Calculated properties

At the HSE06 hybrid DFT level, a defect pair of Fe substituting for Ga and Ca substituting for Ga (Fe_Ga–Ca_Ga) in GaN (gallium(III) nitride) (charge -1, spin 5/2, about Cs symmetry, nucleus: Ca with 4 N at 2.22 to 2.24 Å, part of the defect, 3.17 Å from the atom with the most spin) shows a calcium-43 NQCC of -0.51 MHz, a ηQ of 0.61, an atomic spin population (Voronoi partitioning) of 0.011 electrons, an integrated s spin density inside the atomic PAW sphere of 0.001 electrons, a local p-channel spin population (PAW-sphere projection) of 0.001 electrons and a d contribution to the site's PAW-sphere spin magnetisation of 0.008 electrons.
According to PBEsol on HSE06 geometries, Ca on Hf's site next to N on O's site in monoclinic HfO2 (P21/c) (charge +2, spin 1/2, on the O site with 3 Hf at a mean 2.08 Å, about C1 symmetry, nucleus: Ca with 6 O at 2.11 to 2.32 Å and 1 N at 2.49 Å, part of the defect, 2.49 Å from the atom with the most spin) has a calcium-43 NQCC of -6.21 MHz and an atomic spin population (Voronoi partitioning) of 0.003 electrons.